revPBE gives V2H (space group C222) an electronic density of states near the Fermi level (within about 0.2 eV) of 0.672 states/eV per atom and a mean magnitude of the group velocity on the Fermi surface of 3.384 10⁵ m/s.
GGA-PBE predicts that CuH (space group P63mc) (+2% biaxial strain in the (10-10) plane) (remark: without LO-TO splitting) has a highest optical phonon frequency at Γ of 1140 cm-1.
GGA-PBE gives Hf2FeRh5B2 (space group P4/mbm) a lattice parameter along the a axis of 9.115 angstrom and a lattice parameter c of 3.236 angstrom.
GFN1-xTB (tight binding) gives SnSi5C3Ge3 (space group P3m1) (remark: without LO-TO splitting) a highest optical phonon frequency at Γ of 762 cm-1.
MACE-MPA-0 (machine-learned potential) predicts that MgTiCo6C2 (space group P4/mmm) (uniaxial [100] strain of -2%) has a strain energy of 4.238 meV per atom and a σ_uniaxial (tensile > 0) of -6.507 GPa.
GGA-PBEsol predicts that CrCS (space group Pmn2_1) (uniaxial [001] strain of -1%) has an electronic density of states near the Fermi level (within about 0.2 eV) of 0.635 states/eV per atom, a strain energy of 1.147 meV per atom and a σ_uniaxial (tensile > 0) of -3.208 GPa.
PET-MAD-S 1.6 (machine-learned potential) predicts that Al3Ga4As7 (space group R3m) has a Voigt–Reuss–Hill shear modulus of 40.00 GPa and a VRH Young's modulus of 99.85 GPa.
GGA-PBE gives BaPbSn2O6 (space group Pmm2) an E_f of -1.77 eV per atom.